Computed values

| formula | space group | case | functional | remark | result |
|---|---|---|---|---|---|
| rhombohedral YOF | R-3m | C on O's site, with the pure elements as reservoirs | HSE06 | an unsure finite-size correction; not checked against measurements | formation energy with Fermi level at valence band top (charge +6) -7.68 eV |
| InSb (indium antimonide) | - | Zn-on-In substitution (Zn$_{In}$), optimal growth conditions for doping, Zn at 0 eV and In at -0.29 eV on a chemical-potential scale where the pure elements are 0 | r2SCAN+rVV10 with HSE06 band edges | an unsure finite-size correction; not checked against measurements | formation energy with Fermi level at valence band top (charge -1) 0.43 eV; formation energy with Fermi level in mid gap 0.25 eV |
| zinc blende boron nitride | - | Si interstitial (Si$_{i}$), under the most favourable growth conditions for the dopant, Δμ_Si = 0 eV relative to the elemental phase | r2SCAN with HSE06 band edges | a lower state may be missing; not checked against measurements | formation energy with Fermi level at valence band top (charge +1) 11.06 eV |
| ordered Hf$_{0.5}$Zr$_{0.5}$O$_{2}$ | P2$_{1}$ | Al-on-Zr substitution (Al$_{Zr}$), ordered phase of the alloy, optimal growth conditions for incorporation, chemical potentials of -6.62 eV (Al) and -9.04 eV (Zr) relative to their elemental references | r2SCAN with HSE06 band edges | not checked against measurements | formation energy with Fermi level at valence band top (charge +1) 1.45 eV; formation energy with Fermi level at valence band top (charge 0) 2.70 eV; formation energy with Fermi level at valence band top (charge -1) 3.79 eV; formation energy with Fermi level in mid gap 0.94 eV |
| 4H-silicon carbide | P6$_{3}$mc | Au interstitial (Au$_{i}$), under the most favourable growth conditions for the dopant, Δμ_Au = 0 eV relative to the elemental phase | r2SCAN with HSE06 band edges | a lower state may be missing; not checked against measurements | formation energy with Fermi level at valence band top (charge +1) 8.32 eV; formation energy with Fermi level at valence band top (charge 0) 10.67 eV; formation energy with Fermi level at valence band top (charge -1) 13.03 eV; formation energy with Fermi level in mid gap 9.89 eV |
| 3R-MoS2 | R3m | Zn on Mo's site, in the growth that favours it most, with chemical potentials relative to the elements of -1.95 eV for Zn and -2.97 eV for Mo | r2SCAN+rVV10 with HSE06 band edges | not converged with the cell's size; not checked against measurements | formation energy with Fermi level at valence band top (charge +1) 4.37 eV |
| InAs (indium arsenide) | - | Rh-on-In substitution (Rh$_{In}$), optimal growth conditions for doping, Rh at -0.82 eV and In at -0.27 eV on a chemical-potential scale where the pure elements are 0 | r2SCAN+rVV10 with HSE06 band edges | a lower state may be missing; not checked against measurements | formation energy with Fermi level at valence band top (charge +1) 2.12 eV; formation energy with Fermi level at valence band top (charge 0) 2.51 eV; formation energy with Fermi level in mid gap 2.34 eV |
| InP (indium phosphide) | - | Cr interstitial (Cr$_{i}$), under the most favourable growth conditions for the dopant, Δμ_Cr = -0.4 eV relative to the elemental phase | r2SCAN+rVV10 with HSE06 band edges | a lower state may be missing; not checked against measurements | formation energy with Fermi level at valence band top (charge +2) 0.64 eV; formation energy with Fermi level at valence band top (charge +1) 0.81 eV; formation energy with Fermi level in mid gap 1.52 eV |
| 2H-molybdenum diselenide | - | Zr-on-Mo substitution (Zr$_{Mo}$), optimal growth conditions for doping, Zr at -2.45 eV and Mo at 0 eV on a chemical-potential scale where the pure elements are 0 | r2SCAN+rVV10 with HSE06 band edges | a lower state may be missing; the defect may not keep this charge in a larger cell; not checked against measurements | formation energy with Fermi level at valence band top (charge +1) 1.84 eV |
| α-Ga2O3 | R-3c | Si on Ga's site, in the growth that favours it most, with chemical potentials relative to the elements of -2.39 eV for Si and -0.17 eV for Ga | r2SCAN with HSE06 band edges + a hydrogenic model with r2SCAN's band mass | not checked against measurements | formation energy with Fermi level at valence band top (charge 0) 2.01 eV |
| anosovite-type tantalum(V) nitride | - | W interstitial (W$_{i}$), under the most favourable growth conditions for the dopant, Δμ_W = 0 eV relative to the elemental phase | r2SCAN with HSE06 band edges | a lower state may be missing; an unsure finite-size correction; not checked against measurements | formation energy with Fermi level at valence band top (charge +6) -7.01 eV; formation energy with Fermi level at valence band top (charge +5) -5.81 eV; formation energy with Fermi level in mid gap -0.20 eV |
| ZrO2 | Pca21 | interstitial Au, in the growth that favours it most, with chemical potentials relative to the elements of 0 eV for Au | r2SCAN with HSE06 band edges | a lower state may be missing; the guest may have taken a host atom's site; not checked against measurements | formation energy with Fermi level at valence band top (charge -1) 10.42 eV |
| Si2ON2 | Cmc21 | S on N's site, in the growth that favours it most, with chemical potentials relative to the elements of -1.14 eV for S and -2.3 eV for N | r2SCAN with HSE06 band edges | not converged with the cell's size; not checked against measurements | formation energy with Fermi level at valence band top (charge +1) -0.69 eV; formation energy with Fermi level at valence band top (charge 0) 4.42 eV; formation energy with Fermi level at valence band top (charge -1) 8.62 eV; formation energy with Fermi level at valence band top (charge -2) 14.21 eV; formation energy with Fermi level in mid gap 2.61 eV |
| As$_{2}$Se$_{3}$ (arsenic selenide) | C2/m | Zn-on-As substitution (Zn$_{As}$), at the 4i position with 6 Se nearest neighbours, average bond length 2.68 Å, under the growth conditions giving the lowest formation energy, Δμ(Zn) = -1.66 eV, Δμ(As) = -0.31 eV vs. the elemental references | r2SCAN+rVV10 with HSE06 band edges + a hydrogenic model with r2SCAN's band mass | not checked against measurements | formation energy with Fermi level at valence band top (charge 0) 0.92 eV |
| tetragonal BTO | - | As-on-Ba substitution (As$_{Ba}$), optimal growth conditions for doping, As at 0 eV and Ba at -4.47 eV on a chemical-potential scale where the pure elements are 0 | r2SCAN with HSE06 band edges | the perfect host is probably unstable at 0 K; not checked against measurements | formation energy with Fermi level at valence band top (charge +3) -2.26 eV; formation energy with Fermi level at valence band top (charge +2) -2.03 eV; formation energy with Fermi level at valence band top (charge +1) -1.42 eV; formation energy with Fermi level in mid gap 0.24 eV |
| anatase titanium dioxide | I4$_{1}$/amd | Mn interstitial (Mn$_{i}$), under the most favourable growth conditions for the dopant, Δμ_Mn = -0.32 eV relative to the elemental phase | r2SCAN with HSE06 band edges | a lower state may be missing; not checked against measurements | formation energy with Fermi level at valence band top (charge +4) -10.86 eV; formation energy with Fermi level at valence band top (charge +3) -9.23 eV; formation energy with Fermi level at valence band top (charge +2) -5.81 eV; formation energy with Fermi level in mid gap -3.78 eV |
| Al$_{7}$BN$_{8}$ | Cm | Mo-on-Al substitution (Mo$_{Al}$), ordered alloy, 4-fold N-coordinated 4b site, mean host bond length 1.90 Å, optimal growth conditions for incorporation on this site, μ(Mo) = 0 eV and μ(Al) = -2.17 eV with respect to the elements | r2SCAN with HSE06 band edges | the host itself is unstable; the chemical potentials are unsure; not checked against measurements | formation energy with Fermi level at valence band top (charge +2) -2.74 eV; formation energy with Fermi level at valence band top (charge +1) -0.46 eV; formation energy with Fermi level at valence band top (charge 0) 2.97 eV; formation energy with Fermi level at valence band top (charge -1) 6.91 eV; formation energy with Fermi level at valence band top (charge -2) 11.12 eV; formation energy with Fermi level at valence band top (charge -3) 16.20 eV |
| alpha-Si3N4 | P31c | B on Si's site, on the 6c site with 4 N neighbours at a mean 1.73 Å, in the growth that favours it most, with chemical potentials relative to the elements of -1.72 eV for B and -1.6 eV for Si | r2SCAN with HSE06 band edges | not checked against measurements | formation energy with Fermi level at valence band top (charge -1) 4.30 eV; formation energy with Fermi level in mid gap 1.24 eV |
| cubic STO | Pm$\bar{3}$m | B interstitial (B$_{i}$), under the most favourable growth conditions for the dopant, Δμ_B = -0.58 eV relative to the elemental phase | r2SCAN with HSE06 band edges | a lower state may be missing; not checked against measurements | formation energy with Fermi level at valence band top (charge +3) -7.41 eV; formation energy with Fermi level in mid gap -2.42 eV |
| ZnInGaO4 | R3m | interstitial F, in the growth that favours it most, with chemical potentials relative to the elements of -2.84 eV for F | r2SCAN with HSE06 band edges + a polaron self-interaction correction | a lower state may be missing; not checked against measurements | formation energy with Fermi level at valence band top (charge 0) 3.29 eV |
| wurtzite cadmium sulphide | - | Ru interstitial (Ru$_{i}$), under the most favourable growth conditions for the dopant, Δμ_Ru = 0 eV relative to the elemental phase | r2SCAN+rVV10 with HSE06 band edges | a lower state may be missing; an unsure finite-size correction; not checked against measurements | formation energy with Fermi level at valence band top (charge +3) 0.81 eV |
| ZnO (zinc oxide) | - | Mo interstitial (Mo$_{i}$), under the most favourable growth conditions for the dopant, Δμ_Mo = -0.07 eV relative to the elemental phase | r2SCAN with HSE06 band edges | a lower state may be missing; an unsure finite-size correction; not checked against measurements | formation energy with Fermi level at valence band top (charge +3) -1.75 eV |
| rutile magnesium fluoride | P4$_{2}$/mnm | Al interstitial (Al$_{i}$), under the most favourable growth conditions for the dopant, Δμ_Al = 0 eV relative to the elemental phase | r2SCAN with HSE06 band edges | a lower state may be missing; not checked against measurements | formation energy with Fermi level at valence band top (charge +1) -1.42 eV |
| ferroelectric lithium tantalate | R3c | La-on-Ta substitution (La$_{Ta}$), optimal growth conditions for doping, La at -8.2 eV and Ta at -8.51 eV on a chemical-potential scale where the pure elements are 0 | r2SCAN with HSE06 band edges + a polaron self-interaction correction | not converged with the cell's size; not checked against measurements | formation energy with Fermi level at valence band top (charge -1) 6.51 eV |